First-principles data

crystal, symmetry, case, functional, remark, result
amorphous SiO2 slab bearing 4.1 OH per square nanometer of surface, -, "band of the O-H stretch of hydrogen-bonded OH bonded to Si (2 modes per cell) at the reacting site after the step O-H* + Si(nPr)(OMe)3 → O-Si(nPr)(OMe)2* + MeOH, 1.5 nm² surface cell", DFT-PBEsol, "such values missed their lab check in r2SCAN+rVV10; one small patch, and a learned potential made the glass; the product may have lower forms", ω_harm (intensity-weighted mean) 3203 cm⁻¹
HfSiO4, I41/amd, "interstitial H, charge -1, C2h symmetry, local vibrational mode: the 2nd highest of 2, a bend or wag of H across its bonds to Si and Si", DFT-r2SCAN, -, harmonic vibrational frequency 1458 cm⁻¹
gaseous Pt(CO)⁻, -, "doublet, anion of: carbonylplatinum", ωB97X-D3(BJ), -, "ω_1 (harmonic, 4 modes in ascending order) 253 cm⁻¹; ω_2 (harmonic, 4 modes in ascending order) 255 cm⁻¹; ω_3 (harmonic, 4 modes in ascending order) 560 cm⁻¹; ω_4 (harmonic, 4 modes in ascending order) 2005 cm⁻¹"
HfO2, "Pca21, #29", "H_i–Si_Hf center, charge -1, C1 symmetry, local vibrational mode: the 2nd highest of 6, a bend or wag of H across its bond to Si", HSE06 at r²SCAN's lattice, -, harmonic vibrational frequency 952 cm⁻¹
(0001) surface of β-Si3N4 bearing 6.0 NH2 and 6.0 NH per square nanometer, -, "band of the rock of NH2 bonded to Si (the higher in wavenumber of 2 such; 5 modes per cell) at the reacting site after the step N-MoF5* + N2H4 → N-MoF4(NHNH2)* + HF (earlier: MoF6 binds at N-H and loses F as HF; one surface proton had also moved), 1.5 nm² surface cell", rev-vdW-DF2, "such values missed their lab check in r2SCAN+rVV10; the product may have lower forms; less sure, as it couples to atoms that were held", ω_harm (intensity-weighted mean) 850 cm⁻¹
gaseous AlF2Br⁻, -, "doublet, anion of: bromodifluoroaluminium", ωB97X-D3(BJ), -, "ω_1 (harmonic, 6 modes in ascending order) 144 cm⁻¹; ω_2 (harmonic, 6 modes in ascending order) 171 cm⁻¹; ω_3 (harmonic, 6 modes in ascending order) 266 cm⁻¹; ω_4 (harmonic, 6 modes in ascending order) 344 cm⁻¹; ω_5 (harmonic, 6 modes in ascending order) 680 cm⁻¹; ω_6 (harmonic, 6 modes in ascending order) 758 cm⁻¹"
α-Al2O3(0001) surface without adsorbates, -, "band of the antisymmetric C-H stretch of CH3 bonded to N (one mode per cell) at the reacting site after the step SiMe3(NMe2) → SiMe3* + NMe2*, 1.4 nm² surface cell", DFT-PBEsol, such values missed their lab check in r2SCAN+rVV10; the product may have lower forms, harmonic frequency 2986 cm⁻¹
"AlN(0001), with NH2 on three in four of the top Al atoms and NH3 on the rest", -, "band of the less bonded N-H stretch of hydrogen-bonded NH2 bonded to Al (3 modes per cell), 1.0 nm² cell", r²SCAN+rVV10, the slab has an unscreened polarization field, ω_harm (intensity-weighted mean) 3519 cm⁻¹; harmonic wavenumber with deuterium substituted for hydrogen 2578 cm⁻¹
"Si(100)-(2×1), with one H on each dimer atom", -, "band of the antisymmetric deformation of CH3 bonded to C (mixed with the scissor of CH2 bonded to C and N; antisymmetric deformation of CH3 bonded to N; 7 modes per cell) at the reacting site after the step Si-H* + Hf(NEtMe)4 → Si-Hf(NEtMe)3* + HNEtMe, 1.2 nm² cell", rev-vdW-DF2, the product may have lower forms, ω_harm (intensity-weighted mean) 1429 cm⁻¹
"hydroxylated MgO(111), with 13.1 bridging OH per nm²", -, "band of the symmetric C-H stretch of CH3 bonded to Si (3 modes per cell) at the reacting site after the step O-H* + SiMe3(NMe2) → O-SiMe3* + HNMe2, 0.9 nm² surface cell", rev-vdW-DF2, such values missed their lab check in r2SCAN+rVV10; the product may have lower forms, ω_harm (intensity-weighted mean) 2913 cm⁻¹
gaseous AsO2F⁻, -, "doublet, anion of: fluorodioxoarsenic", ωB97X-D3(BJ), -, "ω_1 (harmonic, 6 modes in ascending order) 273 cm⁻¹; ω_2 (harmonic, 6 modes in ascending order) 284 cm⁻¹; ω_3 (harmonic, 6 modes in ascending order) 322 cm⁻¹; ω_4 (harmonic, 6 modes in ascending order) 558 cm⁻¹; ω_5 (harmonic, 6 modes in ascending order) 874 cm⁻¹; ω_6 (harmonic, 6 modes in ascending order) 897 cm⁻¹"
sinoite (N2OSi2), -, "H_i–P_Si center, charge 0, C1 symmetry, local vibrational mode: the 2nd highest of 4, a bend or wag of H across its bond to P", HSE06 at r²SCAN's lattice, -, harmonic vibrational frequency 1416 cm⁻¹